Computed values

| compound | space group | case | theory | remark | log10 permeability in atoms/(m·s) at 100 °C | log10 permeability in atoms/(m·s) at 400 °C | log10 permeability in atoms/(m·s) at 800 °C |
|---|---|---|---|---|---|---|---|
| orthorhombic dinickel silicide (Ni2Si) | #62 | migration of the bromine interstitial, at rest Br takes a site of Si and pushes that atom out, in the fastest direction, along [001], under 1 bar of Br2, as if the solution stayed dilute and no compound formed | RPBE + harmonic transition-state theory on rescaled r²SCAN geometries and vibrations | not checked against measurements; the whole cell distorts with the interstitial, so it may depend much on the cell's size; the small cell strains the interstitial, raising its energy; the small cell strains the saddle, raising its energy; the whole cell distorts at a saddle, so it may depend much on the cell's size; one saddle of the network is mostly a move of host atoms, with an assumed prefactor; an unconverged hop may be higher; a lower path may have been missed | -89.5 | -41.9 | -19.8 |
| cubic titanium monocarbide (TiC) | #225 | migration of the iodine interstitial, at rest I takes a site of C and pushes that atom out, under 1 bar each of HI and H2, as if the solution stayed dilute and no compound formed | r²SCAN + harmonic transition-state theory | not checked against measurements; the small cell strains the interstitial, raising its energy; the small cell strains the saddle, raising its energy; a lower path may have been missed | -193.3 | -99.2 | -55.5 |